1. 4H-SiC (P63mc), Li on C's site, 4H polytype, quasi-cubic (k) C site, charge +3, Li relaxed off the site, like an interstitial beside a vacancy, no free-carrier scattering, 1e20 defects/cm³, averaged over directions: r2SCAN + T-matrix and Boltzmann transport (remark: this method missed its lab check on dopants that give free carriers; the defect's scattering is probably a little low) reduction of the lattice thermal conductivity at 300 K 61 %, added thermal resistivity at 300 K 3.6 m K/kW
2. elemental silicon, Y on a lattice site (Y_{Si}), charge state -1, off-center Y, free-carrier scattering neglected, defect concentration 1×10²⁰ cm⁻³: HSE06 (partly with r2SCAN force constants) + T-matrix and Boltzmann transport (remark: the same calculation in r2SCAN missed its lab check on dopants that give free carriers; from a small supercell, whose images affect the defect strongly; rough, as an atom is too loosely held to be harmonic) reduction of the lattice thermal conductivity at 300 K 75 %, added thermal resistivity at 300 K 18 m K/kW